{"compound": "NaAc2US6 (sodium actinium uranium sulfide)", "space_group": "No. 146", "method": "r²SCAN+rVV10", "S 3p PDOS per atom integrated over occupied states": 4.6, "barycentre of the filled part of the S 3p band referenced to the valence band edge Ev [eV]": -2.01}
{"compound": "Li5RuO6 (lithium ruthenium oxide)", "space_group": "No. 12", "method": "r2SCAN", "Ru 4d PDOS per atom integrated over occupied states": 5.3, "occupied Ru 4d band center relative to the Fermi level [eV]": -5.68, "O 2p PDOS per atom integrated over occupied states": 5.0, "occupied O 2p band center relative to the Fermi level [eV]": -2.75}
{"compound": "Ni-Cu-Zn compound NiCu6Zn12", "space_group": "No. 148", "method": "r2SCAN", "Cu quadrupolar coupling constant CQ (absolute value) [MHz]": 14.7, "highest ν_NQR(Cu) [MHz]": 8.36}
{"compound": "Au-Zn-Sn compound Au2Zn3Sn2", "space_group": "No. 194", "method": "r2SCAN", "average Bader volume per Au atom [Å^3]": 23.6, "average Bader volume per Zn atom [Å^3]": 15.1, "average Bader volume per Sn atom [Å^3]": 22.9}
{"compound": "Sc-Cu-Zn-Ga compound ScCu4ZnGa2", "space_group": "No. 166", "method": "r2SCAN", "reflectivity at 450 nm [%]": 51, "reflectivity at 550 nm [%]": 49, "reflectivity at 633 nm [%]": 57, "reflectivity at 650 nm [%]": 60}
{"compound": "Pt-Zn-Al compound Pt12Zn3Al", "space_group": "No. 123", "method": "r2SCAN", "remark": "metallic, and in good metals electrons carry most of the heat", "bulk-to-shear modulus ratio": 2.91, "compressional wave velocity [km/s]": 4.39, "vt [km/s]": 2.13, "average acoustic velocity [km/s]": 2.40, "θD [K]": 291, "minimum lattice thermal conductivity [W/(m K)]": 0.80}
{"compound": "K2MoBrCl6", "space_group": "P1", "method": "r²SCAN+U+rVV10 shifted to the HSE06 gap", "calculated energy difference ΔE (absorption onset minus band gap) [eV]": 0.09, "direct absorption edge (α = 10 μm⁻¹) [eV]": 2.30, "absorption coefficient at 589 nm from direct transitions [per μm]": 7.3, "theoretical maximum power conversion efficiency of a 0.5 μm thick solar cell from direct absorption [%]": 30.3}
{"compound": "Ba-Ir-Pt-Ag compound Ba6IrPtAg2", "space_group": "No. 146", "method": "r2SCAN", "electronic density of states N(EF) with SO coupling [per eV per atom]": 0.72}